DFT results

Task: estimate the hybrid DFT (HSE06) result for the Co₃FeGe(001) surface (space group Cmcm, orthorhombic) (4.0 Å thick film) (remark: doubtful).
Answer: spin polarization near the Fermi level 22.59 %

Task: estimate the AM05 result for Ga substituting for Al in NiAs-type AlAs (space group P63/mmc) (1 in 24) (remark: doubtful: it includes the strain energy of another functional's geometry).
Answer: substitutional energy 0.58 eV

Task: estimate the hybrid DFT (HSE06) result for AsMg₈O₂S₅ (space group Cm, monoclinic) (dopants far apart).
Answer: calculated largest eigenvalue gap in the neighborhood of the Fermi level 1.449 eV, calculated HOMO-LUMO energy gap ΔEHL 1.175 eV, net magnetic moment of the simulation cell (spin only) 2 μB, maximum atom-resolved spin moment 0.469 μB and E(pair) − E(isolated defects) 0.071 eV

Task: estimate the DFT (PBEsol) result for the Co₅W(101̄0) surface (space group P6̄2m, hexagonal) (3.8 Å thick film).
Answer: γ_surf 3.29 J m⁻²

Q: What does DFT (PBEsol) give for copper substituting for palladium (8-fold site) in Pd₄Ti₃ (space group R3̄, rhombohedral) (1 of 16 replaced)?
A: The average DOS within approximately ±0.4 eV of the Fermi level is 1.065 states/eV per atom.

Task: estimate the DFT (PBEsol) result for GaIr₂SiY (space group P4/nmm, tetragonal).
Answer: bulk modulus B0 179 GPa

Task: estimate the MS1 result for AuBa₂P (space group Fm3̄m, cubic).
Answer: electron band mass 0.17 m₀

Task: estimate the HSE06+D3 result for SSb₃ScSe₄Te (space group Pm, monoclinic).
Answer: calculated VBM–CBM gap 0.72 eV

Q: What does DFT (r2SCAN) give for ordered CdSn₀.₅Ge₀.₅PAs (space group C2, monoclinic)?
A: The density is 5.146 g cm⁻³, the average nearest-neighbour interatomic distance is 2.454 Å, the cell parameter a is 8.391 Å, the b-axis lattice constant is 11.47 Å, the unit-cell parameter c is 5.911 Å and the ∠(a, c) of the conventional cell is 134.6 °.

Task: estimate the DFT (PBEsol) result for a neutral carbon interstitial in Mo₈W (space group I4/mmm, tetragonal) (calculated in a cell of 27 atoms).
Answer: average DOS within approximately ±0.4 eV of the Fermi level 0.678 states/eV per atom

Task: estimate the vdW-DF3-opt1 result for a film, in (110) orientation, of AuCuHfIn (thickness ≈ 9 Å, Ag substituted for the outermost Cu).
Answer: workfunction 4.80 eV

Task: estimate the r2SCAN+SOC result for a neutral iridium vacancy (14-fold site) in In₄Ir₃Rh (space group I4/mmm, tetragonal) (calculated in a cell of 32 atoms).
Answer: average DOS within approximately ±0.4 eV of the Fermi level 0.439 states/eV per atom

Q: What does DFT (r2SCAN) give for the AlFe₂(0001) surface (space group P3̄m1, trigonal) (7.6 Å thick film)?
A: The workfunction is 3.93 eV.

Task: estimate the MS-B86bl result for lanthanum substituting for yttrium in Ba₂O₆PdY (space group Fm3̄m, cubic) (1 of 4 replaced) (remark: doubtful: it includes the strain energy of another functional's geometry).
Answer: substitutional energy 0.82 eV

Task: estimate the DFT (PBEsol) result for rhodium substituting for silicon in tantalum disilicide (space group P3₁12, trigonal) (1 of 18 replaced).
Answer: average DOS within approximately ±0.4 eV of the Fermi level 0.360 states/eV per atom

Task: estimate the hybrid DFT (HSE06) result for tellurium substituting for sulfur (site 2 of 3) in wurtzite-stannite CdCu₂S₄Si (1 of 16 replaced).
Answer: substitutional energy 1.21 eV

Task: estimate the hybrid DFT (HSE06) result for the BaMgO₂(100) surface (space group P4/nmm, tetragonal) (11.8 Å thick film).
Answer: γ_surf 0.90 J m⁻²

Q: What does DFT (r2SCAN) give for a neutral Pd-on-Rh antisite in Ca4RhPd3 (space group P4/mmm) (32-atom cell)?
A: The average outward displacement of the defect's nearest neighbors is 0.034 Å and the largest displacement of a host atom is 0.034 Å.

Task: estimate the sX-LDA result for the (100) surface of IrAsTe (space group Pmn21) (5.9 Å film) (remark: doubtful: it includes the strain energy of another functional's geometry).
Answer: γ_surf 1.48 J m⁻²

Task: estimate the DFT (r2SCAN) result for CuFe₃Ni₂Pd (space group P1, triclinic).
Answer: average DOS within approximately ±0.4 eV of the Fermi level 0.685 states/eV per atom, spin polarization near the Fermi level -60.55 %, maximum atom-resolved spin moment 3.096 μB and energy relative to the composition-weighted average of PdCu₄Ni₂ and PdFe₄Ni₂ in their P1̄ forms -2.709 meV atom⁻¹

Task: estimate the HSEsol result for the (010) surface of Rb2ZrCl4Br2 (space group C2/m) (7.2 Å film).
Answer: EA 3.26 eV

Task: estimate the r2SCAN+rVV10 result for a sheet of TlHCl2 (space group P21/m) (1 layer).
Answer: ionization energy 7.08 eV

Q: What does v2-sregTM give for a neutral aluminum vacancy (site 2 of 2) in Al₂BaPt (space group R3m, rhombohedral) (calculated in a cell of 32 atoms)?
A: The average DOS within approximately ±0.4 eV of the Fermi level is 0.651 states/eV per atom.

Task: estimate the MS0 result for iridium substituting for magnesium in lithium niobate-type magnesium titanium trioxide (1 of 8 replaced) (remark: doubtful: it includes the strain energy of another functional's geometry).
Answer: substitutional energy 7.56 eV